DFT results

Crystal, Method, Remark, Ea from the adsorbed reactant [eV]
the reaction CH3CH2CH2CH2* → CH3CH2CH2CH* + H* on Rh(100), r2SCAN+rVV10//rev-vdW-DF2, the same calculation in rev-vdW-DF2 missed its lab check, 0.28